SiO₂(101) (α-cristobalite, 4.9 single silanols/nm²), reaction O-Si(OH)(OEt)2* + H2O → O-Si(OH)2(OEt)* + EtOH (co-reactant's ligand exchange; following O-H* + Si(OEt)4 → O-Si(OEt)3* + EtOH and then O-Si(OEt)3* + H2O → O-Si(OH)(OEt)2* + EtOH; the grafted Si is bonded to one O of the surface), calculated in a cell of 1.63 square nanometers | transition-state theory on HSE06-D3(BJ)//r²SCAN+rVV10 (remark: r2SCAN+rVV10 missed its lab check on barriers; a higher saddle may lie on the way) | log10 of the rate constant of crossing the barrier in s⁻¹ (from the adsorbed state, 300 °C) 0.9 | log10 of the rate constant of crossing the barrier in s⁻¹ (from the adsorbed state, 400 °C) 2.5
slab of Si(110) whose top-layer atoms are each capped with one H, etch step (*Si)(*SiH)Si(OH)2 + H2O(g) + H2O(g) → (*Si)Si(OH)3 + *SiH2 + H2O(g) (H2O breaking the Si-Si chain bond, with a second H2O as the proton's relay; once the site has reacted with 1 H2O), computational cell spanning 1.25 nm² in the surface plane | transition-state theory on r²SCAN+rVV10 (remark: this method missed its lab check on barriers) | log10 of the rate constant of crossing the barrier in s⁻¹ (from the adsorbed state, 25 °C) -18.2 | log10 of the rate constant of crossing the barrier in s⁻¹ (from the adsorbed state, 250 °C) -5.7 | log10 of the rate constant of crossing the barrier in s⁻¹ (from the adsorbed state, 600 °C) 1.0
NH₂/H-terminated GaN(101̄0) (one NH₂ per surface Ga, one H per surface N), reaction N-H* + Ti(NMe2)4 → N-Ti(NMe2)3* + HNMe2 (first ligand exchange), calculated in a cell of 0.99 square nanometers | transition-state theory on rev-vdW-DF2//r²SCAN+rVV10 (remark: r2SCAN+rVV10 missed its lab check on barriers) | log10 of the rate constant of crossing the barrier in s⁻¹ (from the adsorbed state, 100 °C) 3.1 | log10 of the rate constant of crossing the barrier in s⁻¹ (from the adsorbed state, 200 °C) 5.1 | log10 of the rate constant of crossing the barrier in s⁻¹ (from the adsorbed state, 300 °C) 6.5 | log10 of the rate constant of crossing the barrier in s⁻¹ (from the adsorbed state, 400 °C) 7.4
Ru(101̄0) with a terrace Cl coverage of 1.1 nm⁻², etch step *RuO2 + *Cl → RuO2Cl(g) (the Ru is an adatom, and takes Cl from the terrace), simulation cell with a 0.92 nm² cross-section parallel to the surface | transition-state theory on rev-vdW-DF2//r²SCAN+rVV10 (remark: not checked against measurements; its electronic state is in doubt; r2SCAN+rVV10's magnetism here may be an artefact; the products lie above the transition state) | log10 of the rate constant of crossing the barrier in s⁻¹ (25 °C) 3.7 | log10 of the rate constant of crossing the barrier in s⁻¹ (250 °C) 7.6 | log10 of the rate constant of crossing the barrier in s⁻¹ (600 °C) 9.6
bare wurtzite ZnO(10-10), reaction SiH3* → SiH2* + H* (further dissociation; following SiH3(NiPr2) → SiH3* + NiPr2*; the grafted Si is bonded to one O of the surface), 1.34 nm² cell | transition-state theory on RPBE//r²SCAN+rVV10 (remark: not checked against measurements) | log10 of the rate constant of crossing the barrier in s⁻¹ (100 °C) 4.5 | log10 of the rate constant of crossing the barrier in s⁻¹ (200 °C) 6.1 | log10 of the rate constant of crossing the barrier in s⁻¹ (300 °C) 7.1 | log10 of the rate constant of crossing the barrier in s⁻¹ (400 °C) 7.8
β-Si₃N₄(0001) functionalized with 6.0 NH₂ and 6.0 NH per square nanometer, reaction Al-N-H* + AlCl3 → Al-N-AlCl2* + HCl (next cycle's ligand exchange; following N-H* + AlMe3 → N-AlMe2* + CH4 and then N-AlMe2* + NH3 → N-AlMe(NH2)* + CH4 and then N-AlMe(NH2)* + NH3 → N-Al(NH2)2* + CH4; the grafted Al is bonded to one N and two NH2 of the surface), calculated in a cell of 1.50 square nanometers | transition-state theory on RPBE//r²SCAN+rVV10 (remark: r2SCAN+rVV10 missed its lab check on barriers; the products lie above the transition state) | log10 of the rate constant of crossing the barrier in s⁻¹ (from the adsorbed state, 100 °C) 0.1 | log10 of the rate constant of crossing the barrier in s⁻¹ (from the adsorbed state, 200 °C) 2.7 | log10 of the rate constant of crossing the barrier in s⁻¹ (from the adsorbed state, 300 °C) 4.3 | log10 of the rate constant of crossing the barrier in s⁻¹ (from the adsorbed state, 400 °C) 5.5
chlorinated α-Al₂O₃(0001) with surface densities of 5.1 nm⁻² terminal Cl and 5.1 nm⁻² bridging OH, reaction O-H* + BCl3 → O-BCl2* + HCl (first ligand exchange), calculated in a cell of 1.37 square nanometers | transition-state theory on HSE06-D3(BJ)//r²SCAN+rVV10 (remark: r2SCAN+rVV10 missed its lab check on barriers) | log10 of the rate constant of crossing the barrier in s⁻¹ (from the adsorbed state, 300 °C) -1.8 | log10 of the rate constant of crossing the barrier in s⁻¹ (from the adsorbed state, 400 °C) 0.5
otherwise clean GaSb(110), reaction PHC(CH3)3* → PH* + H* + CH2C(CH3)2(g) (β-hydride elimination; the group's β H atom goes to a surface Sb atom that is three or more bonds from its site) at two bonded surface atoms (Ga-PHC(CH3)3 and Sb-H), 1.58 nm² cell | transition-state theory on rev-vdW-DF2//r²SCAN+rVV10 (remark: not checked against measurements; a lower path may exist; the products lie above the transition state) | log10 of the rate constant of crossing the barrier in s⁻¹ (from the start of the path, 400 °C) -3.9 | log10 of the rate constant of crossing the barrier in s⁻¹ (from the start of the path, 550 °C) -0.5 | log10 of the rate constant of crossing the barrier in s⁻¹ (from the start of the path, 700 °C) 1.9
bare monoclinic ZrO₂(001) slab, etch step *OH + *OH → *O + H2O(g) (H2O forming from OH and a neighbouring OH; once the site has reacted with 2 HCl), computational cell spanning 1.07 nm² in the surface plane | transition-state theory on RPBE//r²SCAN+rVV10 (remark: not checked against measurements; the initial surface may have a lower form; the surface is metastable, as it has a lower form) | log10 of the rate constant of crossing the barrier in s⁻¹ (25 °C) -4.5 | log10 of the rate constant of crossing the barrier in s⁻¹ (250 °C) 3.0 | log10 of the rate constant of crossing the barrier in s⁻¹ (600 °C) 7.0
zinc-blende ZnS(110) with 1 ML of H₂S (one per surface Zn), one third dissociated to SH + H, reaction S-H* + Si2Cl6 → S-Si(SiCl3)Cl2* + HCl (first ligand exchange; SiCl3 = trichlorosilyl), cell cross-section 1.22 nm² parallel to the surface | transition-state theory on HSE06-D3(BJ)//r²SCAN+rVV10 (remark: r2SCAN+rVV10 missed its lab check on barriers; the reference surface relaxed to a lower form) | log10 of the rate constant of crossing the barrier in s⁻¹ (from the adsorbed state, 300 °C) 6.3 | log10 of the rate constant of crossing the barrier in s⁻¹ (from the adsorbed state, 400 °C) 7.1
otherwise clean Ge(001)-2×1, reaction CH2* → CH* + H* (decomposition of an adsorbed fragment; the group's H moves to a surface Ge atom that is bonded to its site) bridging neighbouring atoms of two dimers in one row (Ge and Ge), 2.56 nm² cell | transition-state theory on rev-vdW-DF2//r²SCAN+rVV10 (remark: r2SCAN+rVV10 missed its lab check on barriers; the surface rearranged as it relaxed) | log10 of the rate constant of crossing the barrier in s⁻¹ (300 °C) -8.5 | log10 of the rate constant of crossing the barrier in s⁻¹ (400 °C) -5.2 | log10 of the rate constant of crossing the barrier in s⁻¹ (500 °C) -2.8
otherwise clean InN(10-10), reaction Al(CH3)3(g) + NH2* → NH(Al(CH3)2)* + CH4(g) (exchange with a surface group; the two bonds swap partners) at a surface In atom, a neighbouring N bears H, 1.61 nm² cell | transition-state theory on r²SCAN+rVV10 (remark: not checked against measurements; the surface rearranged as it relaxed) | log10 of the rate constant of crossing the barrier in s⁻¹ (from the adsorbed state, 400 °C) 2.4 | log10 of the rate constant of crossing the barrier in s⁻¹ (from the adsorbed state, 550 °C) 4.4 | log10 of the rate constant of crossing the barrier in s⁻¹ (from the adsorbed state, 700 °C) 5.8